DFT results

Compound & System & Theory & Remark & Bader charge of Al (ground state) [e] & Bader charge of Al (with the core hole, counting its charge) [e] & Adsorbate's gain of Bader electrons with the core hole (which overstates the charge transfer) \\
\hline
hydroxylated α-Al$_2$O$_3$(0001) termination with 15.3 μ-OH/nm² & Al atom (in C3H8AlO2; bonded to 2 O, and to 3 O of the surface) of the adsorbed product of the step O-AlMe(OiPr)* + H2O → O-Al(OH)(OiPr)* + CH4 (earlier: AlMe2(OiPr) monomer binds at O-H and loses Me as CH4), θ = 0.73 nm⁻² & r2SCAN on r2SCAN+rVV10 geometries & the product may have lower forms & 2.49 & 2.95 & 0.29 \\